Computed values

copper nickel manganese fluoride Cu$_2$Ni$_2$MnF$_{10}$ [P4$_2$/mnm, No. 136] by a study of an altermagnet's splitting in HSE06 (with r2SCAN's k-mesh correction) (remark: from a coarse k-mesh) → HSE06 mean altermagnetic band splitting 0.122 eV